Simulation summary

PBEsol ΔSCF on r2SCAN+rVV10 geometries predicts that a surface Al atom (bonded to 4 O, and to N of the adsorbate; 1.8 Å below the adsorbate-free surface's top heavy atom) beside intact adsorbed Zr(NMe2)4 on amorphous Al2O3 with 7.2 OH per nm² (coverage 0.45 per nm²) (remark: its lab check passed, but had no case like this; one small patch, and a learned potential made the glass; the surface is metastable, as it has a lower form; at best metastable, as a reacted form is lower) has an Al 2p3/2 chemical shift referenced to the substrate's own Al 2p3/2 line of 0.17 eV.